Simulation summary

Q: What does GW (G₀W₀@HSE06) give for tetragonal As3 Ga2 In1 (space group I-4m2, #119)?
A: The theoretical smallest direct gap is 1.144 eV.

Q: What does r2SCAN-L give for monoclinic Pb6 S5 Te1 (space group C2/m, #12) (remark: doubtful)?
A: The mean electron mass is 0.18 m_e.

Q: What does PBEsol give for monoclinic K1 La1 O6 Ti2 (space group C2/m, #12)?
A: The volume is 17 Å³/atom.

Task: estimate the HSE06 result for LuCu4In (space group F-43m) (remark: without LO-TO splitting).
Answer: top optical phonon 267 cm-1